Calculated properties

| crystal | space group | case | method | result |
|---|---|---|---|---|
| Mg₃NiO₄ | R3̄m, No. 166 | temperature: 300 | r2SCAN+U | share of the heat-carrying phonons' scattering that is by four-phonon collisions at 300 K by the Boltzmann equation in r2SCAN+U 6.8 %; free path beyond which half of the heat is carried at 300 K by the Boltzmann equation in r2SCAN+U 27.5 nm; rise in the lattice thermal conductivity in r2SCAN+U at 300 K with one isotope of each element 7.4 % |
| Cr₂CuN₅P₂ | Cmc2₁, No. 36 | - | HSE06 | calculated band gap 1.8 eV |